DFT results

## rhombohedral Zn3W3O8 (R3m)
r2SCAN results
compression modulus: 204 GPa

## Co2Ni5 (C2/c)
r2SCAN results
compression modulus: 222 GPa

## orthorhombic In2AlAs3 (C2221)
r²SCAN+rVV10 results
compression modulus: 66 GPa

## cubic MoCoGa (F-43m)
r2SCAN results
compression modulus: 202 GPa

## orthorhombic Sc2Zr17Cu6Ga3Si25S4 (Amm2)
LDA results
compression modulus: 133 GPa

## cubic Zr6Ta2C7 (Fm-3m)
r2SCAN results
compression modulus: 235 GPa

## rhombohedral Tl4RhRu3O14 (R-3m)
r2SCAN results
compression modulus: 176 GPa

## Mg2Fe3Ni9P7 (P-6)
r2SCAN results
compression modulus: 165 GPa

## tetragonal NiTi2O6 (P42/mnm)
r²SCAN+U results
compression modulus: 234 GPa

## tetragonal Ta2Ir5Pd (P4/mmm)
r2SCAN results
compression modulus: 328 GPa

## Sb2Si2O7 (P-1)
r2SCAN results
compression modulus: 33 GPa

## tetragonal Ba4Cu3ReO12 (I4/mmm)
r²SCAN+U results
compression modulus: 103 GPa

## tetragonal PtTi2O6 (P42/mnm)
r2SCAN results
compression modulus: 243 GPa

## InAlO3 (C2/m)
PBEsol results
compression modulus: 152 GPa

## hexagonal VS (P63/mmc)
r2SCAN results
compression modulus: 97 GPa

## rhombohedral LiCu4As2 (R-3m)
r2SCAN results
compression modulus: 64 GPa

## triclinic GdAg7Mn7InF48 (P1)
r²SCAN+U results
compression modulus: 32 GPa

## Zr4MnBi2 (I4/mcm)
r2SCAN results
compression modulus: 77 GPa

## tetragonal NiIrP (P4/nmm)
r2SCAN results
compression modulus: 237 GPa

## monoclinic V6O13 (C2/m)
r2SCAN results
compression modulus: 184 GPa

## tetragonal YMn2B2C (I4/mmm)
r2SCAN results
compression modulus: 125 GPa

## tetragonal CuHg3Be3AlTe8 (P-4)
r²SCAN+rVV10 results
compression modulus: 53 GPa

## triclinic Ni13Pd2 (P-1)
r2SCAN results
compression modulus: 201 GPa

## orthorhombic Sr2Si5N8 (Pmn21)
r²SCAN+rVV10 results
compression modulus: 171 GPa

## tetragonal Ti4Hg2Zn3 (I4/mmm)
r2SCAN results
compression modulus: 105 GPa

## trigonal Hf4TlGaPbN2 (P3m1)
r2SCAN results
compression modulus: 134 GPa

## CaRuO4 (Pbcn)
r2SCAN results
compression modulus: 86 GPa

## rhombohedral Tl4Ru6O19 (R3)
r2SCAN results
compression modulus: 70 GPa

## triclinic HfTi14Sn4TcO40 (P-1)
r2SCAN results
compression modulus: 198 GPa

## monoclinic Ni8OSe15 (Cm)
r2SCAN results
compression modulus: 76 GPa

## monoclinic Fe2Co2Al7 (C2/m)
r2SCAN results
compression modulus: 137 GPa

## trigonal Ni8Cr2O11 (P-3)
r²SCAN+U results
compression modulus: 208 GPa